Simulation summary

With r2SCAN+DMFT at 600 K with a fixed double counting, paramagnetic, we obtain for ZrTiCr$_{2}$Ge$_{2}$ (space group P2$_{1}$/m, no. 11) (double counting: fixed, bands: r2scan, kelvin: 600) a DMFT gap in the paramagnetic phase of 0.0 eV, a m*/m$_{band}$ (DMFT) of 1.41 and a largest unscreened (instantaneous) local moment along one axis within DMFT of 2.12 μ_B.
Calculations on La$_{2}$TiO$_{5}$ (space group P2$_{1}$/c, no. 14) with r²SCAN yield a net magnetic moment μ of 0.00 μ_B/atom.